Simulation summary

Task: estimate the r2SCAN+rVV10//rev-vdW-DF2 result for CH<sub>3</sub>C(C)NC(ads) → CH<sub>3</sub>CC(ads) + CN(ads) on Ni(111) (remark: the same calculation in rev-vdW-DF2 missed its lab check).
Answer: forward activation barrier from the adsorbed reactant 0.89 eV

Q: What does r2SCAN with semicore states give for an O atom (bonded to 4 In at 2.06 to 2.29 Å) in amorphous In-Ga-Zn oxide (In:Ga:Zn = 5:1:6) (defect-free, quenched sample 1) (remark: such values missed their lab check; a learned potential made the glass)?
A: The C_Q(¹⁷O) is 2.66 MHz.

Q: What does LC-ωPBE-D3(BJ)/SMD//B3LYP-D4 give for the HF/H<sub>3</sub>O⁺ pathway for Si–N cleavage of the SiO_xN_y model cluster Si(NHSiH<sub>3</sub>)(OSiH<sub>3</sub>)(OH)-NHSiH<sub>3</sub> in water (3 additional explicit water molecules, 1 M preassociated etchant, associative pathway) (remark: this method missed its lab check)?
A: The ΔG<sub>RC</sub> relative to isolated reactants (T = 25 °C) is 15.4 kJ mol⁻¹, the G<sub>rel</sub> of the Si–F bond-forming, H-transfer transition state TS1 (25 °C, zero at separated reactants) is 32.6 kJ mol⁻¹, the free energy of intermediate 1 (adduct) at 25 °C with respect to the separated reactants is -6.2 kJ mol⁻¹, the free energy of intermediate 2 (an adduct) with respect to the isolated reactants at 25 °C is -6.9 kJ mol⁻¹, the relative Gibbs energy of TS2 (hydrogen transfer, 25 °C, separated reactants as zero) is -7.6 kJ mol⁻¹ and the G(INT3, adduct) − G(separated reactants) at 25 °C is -29.6 kJ mol⁻¹.

Q: What does PBEsol ΔSCF on r2SCAN+rVV10 geometries give for a surface Si atom (bonded to 4 Ni and Si, and to F of the adsorbate; 0.1 Å above the adsorbate-free surface's top heavy atom) beside reacted BF3 (split into BF2 (on Si) and F (on Si)) on bare, unpassivated NiSi(010) (space group No. 62, Pnma setting, b shortest) (adsorption density 0.89 nm⁻²) (remark: its lab check passed, but had no case like this; the thin slab distorts; the surface is metastable, as it has a lower form; other products may be lower)?
A: The Si 2p3/2 core-electron binding energy (CEBE) from E<sub>F</sub> on a scale anchored to one measured line is 100.17 eV and the Si 2p3/2 binding energy shift relative to the substrate peak is 0.41 eV.

Task: estimate the B2GP-PLYP-D3(BJ)//ωB97X-D3(BJ) result for the gas-phase reaction e + CrH → H⁺ + Cr + 2e (remark: not checked against measurements).
Answer: thermochemical reaction threshold ΔE(0 K) 15.70 eV

Task: estimate the transition-state theory on rev-vdW-DF2//r2SCAN+rVV10 result for the reaction O-H* + HfCl4 → O-HfCl3* + HCl at a full inhibitor layer of butyltrihydroxysilane (bound by Si(nBu)(OH)3 + H* → SiC4H11O2* + H2O; 2.8 per nm²), less one molecule per cell, on amorphous SiO<sub>2</sub> surface bearing 4.1 OH groups per nm² (surface cell area 1.45 nm², p = 10 Pa) (remark: not checked against measurements; one patch of a glass that a learned potential made; the slab has a lower form; the top may be a constrained point on the way into the layer; with estimated vibrations).
Answer: log10 of the net rate per site in s⁻¹ at 150 °C, ignoring competing reactions 4.2, log10 of the net rate per site in s⁻¹ at 250 °C, ignoring competing reactions 4.1 and log10 of the net rate per site in s⁻¹ at 350 °C, ignoring competing reactions 4.1

Q: What does PBEsol give for Ca and Zr co-doped wurtzite GaN (12.5% and 12.5% of cation sites, respectively) (no applied stress, one SQS realization with cell contents Ga<sub>36</sub>Ca<sub>6</sub>Zr<sub>6</sub>N<sub>48</sub>, uniformly poled (one domain)) (remark: not checked against measurements)?
A: The stiffness tensor element c<sub>11</sub> is 254 GPa, the stiffness tensor element c<sub>12</sub> is 125 GPa, the stiffness tensor element c<sub>13</sub> is 106 GPa, the stiffness tensor element c<sub>33</sub> is 231 GPa and the stiffness tensor element c<sub>44</sub> is 68 GPa.

Q: What does RPBE//rev-vdW-DF2 give for Cl transfer from adsorbed Al(N(CH<sub>3</sub>)<sub>2</sub>)3Cl to the Al-terminated Al<sub>3</sub>Ta(110) surface to leave adsorbed Al(N(CH<sub>3</sub>)<sub>2</sub>)3?
A: The forward activation barrier from the adsorbed reactant is 0.50 eV.